Compound & Symmetry & System & Method & Result \\
\hline
Heusler Rh2CuSn & Fm-3m & +1.2% biaxial strain in the (001) plane & DFT (PBE) & density of states within about 0.2 eV of the Fermi energy 0.397 states/eV per atom; average Fermi velocity 5.089 10⁵ m/s; strain energy 2.142 meV atom⁻¹; average in-plane stress (tensile positive) 2.022 GPa \\
ScTe₃ & - & two-dimensional structure & DFT (r2SCAN) & mean distance to the closest neighbouring atom 2.802 angstrom; height difference Δz between the highest and lowest atoms 7.154 angstrom; unit-cell edge length a 3.760 angstrom; b lattice parameter 6.078 angstrom; average distance from the Sc site to its 8 nearest neighbors 3.045 angstrom \\